DFT results

[rev-vdW-DF2] solid C6H18Cl2NSbSi2 (SMILES C[Si](C)(C)[N]([Sb]([Cl])[Cl])[Si](C)(C)C), P-1 phase, molecular solid, 4 formula units in each primitive cell: mean Sb-Cl bond length = 2.467 Å, mean Sb-N bond length = 2.024 Å, mean Si-N bond length = 1.784 Å, mean Si-C bond length = 1.880 Å, shortest intermolecular Sb-Cl contact = 3.20 Å, shortest intermolecular Cl-H contact = 2.59 Å